Computed values

[PBEsol] TaPb2ScO6 [#25], +2% biaxial strain in the (001) plane: longest distance from Pb to its first shell of neighbours = 2.679 Å, strain normal to the (001) plane = -1.606 %
[r²SCAN] double perovskite TaScBa2O6 [#225]: formation energy = -3.54 eV/atom
[PBEsol] Zn8AgV3 [#123] (remark: doubtful: it includes the strain energy of another functional's geometry): formation energy = 0.00 eV/atom
[SCAN] Hf2SrBaO6 [#123] (remark: doubtful: it includes the strain energy of another functional's geometry): formation energy = -3.74 eV/atom
[GFN1-xTB (tight binding)] WNbSSe3 [#156] (remark: without LO-TO splitting): highest zone-center phonon = 402 cm-1
[CHGNet 0.3.0 (machine-learned potential)] D022 Al3Ti [#139]: volume = 16.0 Å³/atom
[PBEsol] Ni2Pt2SiGe3 [#6]: volume = 14.5 Å³/atom
[PET-OMat-S (machine-learned potential)] NbV2TiO8 [#12] (remark: without LO-TO splitting): highest zone-center phonon = 713 cm-1
[vdW-DF-C09] PdGe [#194] (remark: doubtful: it relaxed to a cell whose proportions differ from the given one's by over 8%): density of states within about 0.2 eV of the Fermi level = 0.377 states/eV per atom, mean Fermi velocity = 9.137 10⁵ m/s
[rVV10] Al4Ni3Pt [#123]: formation energy = -0.71 eV/atom
[PBEsol] PbGe3 [#12]: density of states within about 0.2 eV of the Fermi level = 0.130 states/eV per atom
[PET-OMAD-S (machine-learned potential)] Al2GaN2As [#119]: volume = 14.1 Å³/atom